DFT results

Q: What does r2SCAN+rVV10 give for a cubic barium titanate(211) slab in #221 (remark: the crystal distorts in a learned potential)?
A: The electron affinity (semilocal DFT) is 3.95 eV and the ionization potential (semilocal DFT) is 6.14 eV.
Experiment gives BaTiO3 (P4mm) an electron affinity of 3.82 eV.

Task: estimate the r²SCAN result for Zr3PdGa3 in #63.
Answer: formation energy per atom -0.69 eV/atom

Q: What does r2SCAN+rVV10 give for AgSb3 in #166?
A: The incompressibility is 70 GPa.

Task: estimate the r²SCAN result for a Hf4ZnN2(023) slab in #63.
Answer: electron work function 3.52 eV